Compound  Symmetry  Functional  Result  experiment
CaGaN  P4/nmm  r2SCAN+rVV10  D_calc 4.37 g/cm3; formation energy ΔEcp relative to the most competing phases -9 meV atom⁻¹; cohesive energy (E_coh) 4.25 eV atom⁻¹; DOS(EF) 0.14 per eV per atom  CaGaN (phase not stated): density = 4.268 g/cm³ (tetragonal, X-ray density)
AlB2-type ScZn2  -  DFT (r2SCAN)  D_calc 5.68 g/cm3; formation energy ΔEcp relative to the most competing phases -32 meV atom⁻¹; cohesive energy (E_coh) 2.72 eV atom⁻¹; DOS(EF) 0.56 per eV per atom  -
Ge2PoI2  R3m  r2SCAN+rVV10  D_calc 5.92 g/cm3; formation energy ΔEcp relative to the most competing phases 80 meV atom⁻¹; cohesive energy (E_coh) 2.80 eV atom⁻¹  -
NbAs2S2  P-3m1  r2SCAN+D3  D_calc 4.82 g/cm3; formation energy ΔEcp relative to the most competing phases 37 meV atom⁻¹; DOS(EF) 0.47 per eV per atom  -
Ba2TaNbO6 (barium tantalum niobium oxide)  Fm-3m  DFT (r2SCAN)  D_calc 7.77 g/cm3; formation energy ΔEcp relative to the most competing phases 18 meV atom⁻¹; cohesive energy (E_coh) 6.69 eV atom⁻¹; DOS(EF) 0.29 per eV per atom  -
CdTl2Sb (cadmium thallium antimonide)  P4/nmm  DFT (r2SCAN)  D_calc 9.20 g/cm3; DOS(EF) 0.428 per eV per atom  -
CsBrF  I4/mmm  r2SCAN+rVV10  D_calc 4.31 g/cm3; formation energy ΔEcp relative to the most competing phases -20 meV atom⁻¹; cohesive energy (E_coh) 3.05 eV atom⁻¹  -
NiCd4 intermetallic  Im-3m  DFT (r2SCAN)  D_calc 7.73 g/cm3; formation energy ΔEcp relative to the most competing phases 17 meV atom⁻¹; cohesive energy (E_coh) 1.80 eV atom⁻¹; DOS(EF) 0.31 per eV per atom  -
Cu7Al2Sn intermetallic  Amm2  DFT (r2SCAN)  D_calc 7.85 g/cm3; formation energy ΔEcp relative to the most competing phases 52 meV atom⁻¹; cohesive energy (E_coh) 3.88 eV atom⁻¹; DOS(EF) 0.27 per eV per atom  -
Ba2N (barium nitride)  R-3m  r2SCAN+rVV10  D_calc 4.61 g/cm3; cohesive energy (E_coh) 3.72 eV atom⁻¹; DOS(EF) 0.62 per eV per atom  -
ThPtP (thorium platinum phosphide)  I4_1md  DFT (PBEsol)  D_calc 12.71 g/cm3; DOS(EF) 0.68 per eV per atom  -
Ti3Re2Ni intermetallic  P-3m1  DFT (r2SCAN)  D_calc 10.99 g/cm3; cohesive energy (E_coh) 6.08 eV atom⁻¹; DOS(EF) 0.475 per eV per atom  -